| Formula | Symmetry | Theory | Relative energy E_rel (reference: Cm ordering) [meV atom⁻¹] |
|---|---|---|---|
| GaAlAs2 | Pmn21 | PET-MAD-S 1.6+D3(BJ) (machine-learned potential) | -0.319 |